With DFT (r2SCAN), we obtain for intermetallic Ca₂Zn₃ (Cmcm) an intensity reflection coefficient at 450 nm of 68 %, an intensity reflection coefficient at 550 nm of 73 %, an intensity reflection coefficient at 633 nm of 76 % and an intensity reflection coefficient at 650 nm of 77 %.

With DFT (r2SCAN), we obtain for ScHf₂As₃ (scandium hafnium arsenide) (C2/m) an intensity reflection coefficient at 450 nm of 41 %, an intensity reflection coefficient at 550 nm of 36 %, an intensity reflection coefficient at 633 nm of 36 % and an intensity reflection coefficient at 650 nm of 37 %.

With DFT (r2SCAN), we obtain for intermetallic LaZrFe₁₀ (Pmmm) a theoretical band gap of 0.00 eV.

Calculations on Ra₂Cu₂PuSe₅ (radium copper plutonium selenide) (C2/m) with r2SCAN+rVV10 shifted to the HSE06 gap yield a long-wavelength refractive index of 3.48, an ion-clamped dielectric constant of 12.1, a refractive index at a wavelength of 589 nm of 2.63, a double refraction at long wavelengths of 1.063, a Δn at 589 nm of 0.360 and a photon energy hν at the 1 per micron onset of direct absorption of 0.37 eV.

Calculations on B₅Ba₃Be₂HO₁₃ (Cm) with DFT (r2SCAN) yield a volume per atom of 12.2 A^3/atom.

Calculations on BaPdTe (barium palladium telluride) (P-6m2) with r2SCAN+rVV10 yield a formation enthalpy of -1.36 eV atom⁻¹.

Calculations on NaGaSeS (I212121) with r2SCAN+rVV10 yield a mean Na Bader volume of 10.2 Å³, a mean Ga Bader volume of 13.4 Å³, a mean Se Bader volume of 38.3 Å³ and a mean S Bader volume of 33.8 Å³.

With r2SCAN+rVV10 shifted to the HSE06 gap, we obtain for GeSe₂Sr (C2/c) a long-wavelength refractive index of 2.77, an ion-clamped dielectric constant of 7.66, a refractive index at a wavelength of 589 nm of 3.27, a double refraction at long wavelengths of 0.218, a Δn at 589 nm of 0.219 and a photon energy hν at the 1 per micron onset of direct absorption of 2.02 eV.

Calculations on Cu₂ZnMnTe₄ (copper zinc manganese telluride) (I-42m) with r2SCAN+rVV10 yield a bulk modulus K of 53 GPa.

With DFT (r2SCAN), we obtain for PtSbSe (P3m1) a colour parameter L* of 83, an a* coordinate in CIELAB color space of -3, a b* value of 1 and a C* of 3.

With DFT (r2SCAN), we obtain for intermetallic Hf₃Pd₂Zn₇ (R-3m) a plasma energy of 3.97 eV, a root mean square (RMS) electron velocity on the Fermi surface of 4.29 ×10⁵ m/s, a bulk resistivity × electron mean free path of 14.1 ×10⁻¹⁶ Ω m², a ħω_p,min of 3.80 eV, a maximum plasma energy ħω_p of 4.29 eV and a ρ × λ (best axis) of 12.4 ×10⁻¹⁶ Ω m².

With DFT (r2SCAN), we obtain for intermetallic NaLi₅Sn₄ (R3m) a colour parameter L* of 71, an a* coordinate in CIELAB color space of 0.00, a b* value of -6 and a C* of 6.

With hybrid DFT (HSE06), we obtain for CoN₂OSr₃ (P4/mmm) a theoretical smallest direct band-gap energy E_g,dir of 2.38 eV.

Calculations on AgC₂HgO₆ (C2/c) with DFT (r2SCAN) yield an electron band mass of 5.60 m_e.

Calculations on KNaCuCl₃ (potassium sodium copper chloride) (Cmcm) with r2SCAN shifted to the HSE06 gap yield a refractive index n_a at 589 nm of 1.70, a refractive index n_b at 589 nm of 1.68 and a refractive index along the c axis at 589 nm of 1.69.

Calculations on intermetallic Tb₂FeGa₈ (P4/mmm) with DFT (r2SCAN) yield an electronic DOS at the Fermi energy of 0.32 per eV per atom.

Calculations on Mg6ZnBi (Amm2) with DFT (r2SCAN) yield an unsigned quadrupole coupling constant (QCC) of Bi of 74.6 MHz and a frequency of the uppermost Bi NQR line of 12.4 MHz.

With hybrid DFT (HSE06), we obtain for Rb2NiNp3O12 (R-3m) a theoretical band gap of 2.75 eV.

Calculations on intermetallic Y₄Ru₃Pd (P4/mmm) with DFT (r2SCAN) yield a bandwidth of hyperbolic dispersion of 0.00 eV and a mean interband ε″ (800–2500 nm) of 27.

With DFT (r2SCAN), we obtain for Pt4Cu3Al (I4/mmm) a rigidity modulus of 68.5 GPa, an elastic modulus of 186 GPa, a negative ratio of transverse to axial strain of 0.36, a volumetric mass density of 15.2 g/cm^3, a modulus of hydrostatic compression of 212 GPa and an A_U of 1.9.

Calculations on intermetallic Ba₂Au₃InAl₄ (P-4m2) with DFT (r2SCAN) yield an In 5p PDOS per atom integrated over occupied states of 2.4, an occupied In 5p band center relative to the Fermi level of -3.01 eV, an Al 3p PDOS per atom integrated over occupied states of 2.4 and an occupied Al 3p band center relative to the Fermi level of -2.71 eV.

Calculations on AlVO3 (P-1) with r2SCAN+U yield an electron band mass of 8.70 m_e.

With r2SCAN+rVV10, we obtain for KCmGeS₄ (P2₁) a M_tot of 0.00 μB per formula unit.

Calculations on SrYPt4Si4 (P4mm) with DFT (r2SCAN) yield an Im ε_inter at ħω = 0.5 eV of 49, an Im ε_inter at ħω = 0.75 eV of 50, an Im ε_inter at ħω = 1 eV of 39, an Im ε_inter at ħω = 1.25 eV of 27, an Im ε_inter at ħω = 1.5 eV of 16 and an Im ε_inter at ħω = 2 eV of 9.7.